1. AgCuAl2Te4 (I-4): r²SCAN (remark: without LO-TO splitting) highest zone-center phonon 320 cm⁻¹
2. Sc2PSe (P4/mmm), on the lattice of Sc2AsSe: rev-vdW-DF2 computed band gap 0.00 eV
3. CoSi2 (I4/mcm), at 1.5 GPa: HSE computed band gap 0.00 eV
4. Cs2OsO2Cl4 (C2/m): r²SCAN formation energy -1.52 eV per atom
5. SrPt2B2C (I4/mmm): HSE computed band gap 0.00 eV
6. PdNi2Ga (P4/mmm), +1.6% biaxial strain in the (110) plane: HSEsol computed band gap 0.00 eV
7. SrMgZn2H7F (Amm2): r²SCAN volume 11.1 Å³ per atom
8. OsSbS (P21/c): GGA-PBEsol elastic Debye temperature 398.7 K
9. CrN (P-6m2), on the lattice of MoN: MS2 density of states within about 0.2 eV of the Fermi level 0.536 states/eV per atom, mean Fermi velocity 3.571 10⁵ m/s, spin polarisation near the Fermi level 30.94 %, largest spin moment on one atom 2.666 μB; vs measured: unstrained CrN (NaCl type): ordered moment = 2.4 μB (for Cr, low temperature, neutron diffraction)
10. TlTeS (Cmcm), at 4.5 GPa: MACE-MPA-0 (machine-learned potential) volume 25.2 Å³ per atom
11. Zr6Cr3Ir2Au (Cmmm): SevenNet-0 (machine-learned potential) lowest optical phonon at the zone centre (negative if imaginary) 32.61 cm⁻¹
12. ZrRuSi (Pnma): DFT-LDA (remark: doubtful: the average over energy may be far from the value at the Fermi level itself, and can even change the other way) density of states within about 0.4 eV of the Fermi level 0.550 states/eV per atom